Computed values

With DFT-r2SCAN, we obtain for Al$_2$As$_5$B$_4$P (Cm, monoclinic) an enthalpy of mixing ΔH$_{mix}$ from the P3m1 end members AlB$_2$As$_3$ and AlB$_2$P$_3$ of 13.21 meV per atom.